{"formula": "monoclinic hafnium dioxide", "sg": "P2₁/c", "case": "F–C complex (F_O–C_O), charge 0, spin 1/2, on the O site with 4 Hf at a mean 2.20 Å and the O site with 3 Hf at a mean 2.08 Å, about C1 symmetry, nucleus: O with 4 Hf at 2.13 to 2.27 Å, 2.75 Å from the atom with the most spin", "xc": "r²SCAN on HSE06 geometries", "remark": "this charge is never the stable one; the sign means little, as η is near 1", "¹⁷O quadrupole coupling constant [MHz]": -0.62}
{"formula": "α-quartz silicon dioxide", "case": "C–As complex (C_O–As_Si), charge 0, spin 1/2, about C1 symmetry, nucleus: O with 1 Si at 1.61 Å and 1 As at 1.79 Å, 2.67 Å from the atom with the most spin", "xc": "r²SCAN on HSE06 geometries", "¹⁷O quadrupole coupling constant [MHz]": -6.09, "Voronoi spin population of the atom [electrons]": 0.019}